{"compound": "Mn2FeO3", "space_group": "I-4m2", "system": "temperature: 300", "method": "PET-OMat, anharmonic (SCPH), static frequency at 300 K, on a structure that the potential relaxed and DFT didn't", "static SCPH frequency of the lowest zone-center optical mode at 300 K using an MLIP [1/cm]": 89}
{"compound": "rhombohedral CaCd(CN2)2", "space_group": "No. 166", "system": "temperature: 300", "method": "PET-OMAD, anharmonic (SCPH), static frequency at 300 K, on a structure that the potential relaxed and DFT didn't", "static SCPH frequency of the lowest zone-center optical mode at 300 K using an MLIP [1/cm]": 41}
{"compound": "trigonal Ag2Mg5Cd3I12Br6", "space_group": "No. 150", "system": "temperature: 300", "method": "PET-OMAD, anharmonic (SCPH), static frequency at 300 K, on a structure that the potential relaxed and DFT didn't", "static SCPH frequency of the lowest zone-center optical mode at 300 K using an MLIP [1/cm]": 22}
{"compound": "triclinic Cs3(P2O2F10)(PF6)", "space_group": "No. 2", "system": "temperature: 300", "method": "PET-MAD, anharmonic (SCPH), static frequency at 300 K, on a structure that the potential relaxed and DFT didn't", "static SCPH frequency of the lowest zone-center optical mode at 300 K using an MLIP [1/cm]": 8}
{"compound": "BeCN2", "space_group": "Cmc21", "system": "temperature: 300", "method": "PET-MAD, anharmonic (SCPH), static frequency at 300 K, on a structure that the potential relaxed and DFT didn't", "static SCPH frequency of the lowest zone-center optical mode at 300 K using an MLIP [1/cm]": 268}
{"compound": "AlSi2As", "space_group": "R3m", "system": "temperature: 300", "method": "PET-OMAD, anharmonic (SCPH), static frequency at 300 K, on a structure that the potential relaxed and DFT didn't", "static SCPH frequency of the lowest zone-center optical mode at 300 K using an MLIP [1/cm]": 77}